Simulation summary

TiO₂/ZrO₂ superlattice (rutile phase, (100) stacking), cation planes per layer: 1/3, stress: 0, space group: P2, axes: ideal rutile; DFT-LDA (remark: not checked against measurements); lattice constant a 4.745 Å; lattice constant b 4.741 Å; lattice constant c 3.187 Å; volume per formula unit 35.84 Å³; largest deviation of a cell angle from 90° 0.9 degrees
B2 ScAl; r2SCAN meta-GGA; lattice constant a 3.3703 Å; vs observed: a = 3.45 Å (CsCl type, 298 K)